crystal & space group & theory & theoretical direct gap Eg^dir [eV] \\
\hline
Cr4CuS8V & F-43m & r2SCAN & 0.79 \\